Computed values

Calculations on Ca3MoN4 (space group No. 31) with r2SCAN yield a highest phonon frequency of 871 cm-1, a highest longitudinal phonon frequency at gamma of 861 cm-1, a mean phonon frequency of 362 cm-1, a Debye temperature of the mean phonon frequency of 694 K, a widest phonon gap of 79 cm-1 and a zero point energy of 67.3 meV/atom.
With r2SCAN, we obtain for CaRuO4 (space group No. 60) a highest phonon frequency of 829 cm-1, a mean phonon frequency of 359 cm-1, a Debye temperature of the mean phonon frequency of 688 K, a widest phonon gap of 125 cm-1, a zero point energy of 66.7 meV/atom and an isochoric specific heat at 298 K of 0.556 J/(g K).
With r2SCAN, we obtain for Sr3Ga2P4 (space group C2/c) a highest phonon frequency of 358 cm-1, a highest longitudinal phonon frequency at gamma of 358 cm-1, a mean phonon frequency of 181 cm-1, a Debye temperature of the mean phonon frequency of 348 K, a widest phonon gap of 26 cm-1 and a zero point energy of 33.7 meV/atom.
Calculations on AgHg2GaSe4 (space group No. 121) with r2SCAN+rVV10 (remark: may be too low, without LO-TO splitting) yield a highest phonon frequency of 247 cm-1.
Calculations on Rh3InSnSe2 (space group No. 166) with r2SCAN yield a highest phonon frequency of 297 cm-1, a mean phonon frequency of 147 cm-1, a Debye temperature of the mean phonon frequency of 282 K, a widest phonon gap of 0 cm-1, a zero point energy of 27.3 meV/atom and an isochoric specific heat at 298 K of 0.237 J/(g K).
Calculations on Sc3NiSi3 (space group C2/m) with r2SCAN yield a highest phonon frequency of 394 cm-1, a mean phonon frequency of 244 cm-1, a Debye temperature of the mean phonon frequency of 468 K, a widest phonon gap of 17 cm-1, a zero point energy of 45.3 meV/atom and an isochoric specific heat at 298 K of 0.555 J/(g K).
With r2SCAN, we obtain for MgAs2 (space group I4122) a highest phonon frequency of 317 cm-1, a highest longitudinal phonon frequency at gamma of 317 cm-1, a mean phonon frequency of 180 cm-1, a Debye temperature of the mean phonon frequency of 345 K, a widest phonon gap of 0 cm-1 and a zero point energy of 33.4 meV/atom.
Calculations on Ba2Sr2Fe4O11 (space group Cmmm) with r2SCAN+U (remark: may be too low, without LO-TO splitting) yield a highest phonon frequency of 613 cm-1.
With r2SCAN, we obtain for wurtzite-derived MgGeN2 a highest phonon frequency of 834 cm-1, a highest longitudinal phonon frequency at gamma of 834 cm-1, a mean phonon frequency of 445 cm-1, a Debye temperature of the mean phonon frequency of 854 K, a widest phonon gap of 39 cm-1 and a zero point energy of 82.8 meV/atom.
With r2SCAN, we obtain for Cs2RbCdH5 (space group No. 140) (remark: has imaginary modes) a highest phonon frequency of 1422 cm-1.
Calculations on Ca4Bi2O9 (space group P-3c1) with r2SCAN yield a highest phonon frequency of 611 cm-1, a highest longitudinal phonon frequency at gamma of 611 cm-1, a mean phonon frequency of 313 cm-1, a Debye temperature of the mean phonon frequency of 601 K, a widest phonon gap of 0 cm-1 and a zero point energy of 58.3 meV/atom.
Calculations on Cs2Te (space group No. 62) with r2SCAN+rVV10 yield a highest phonon frequency of 112 cm-1, a highest longitudinal phonon frequency at gamma of 112 cm-1, a mean phonon frequency of 55 cm-1, a Debye temperature of the mean phonon frequency of 106 K, a widest phonon gap of 0 cm-1 and a zero point energy of 10.3 meV/atom.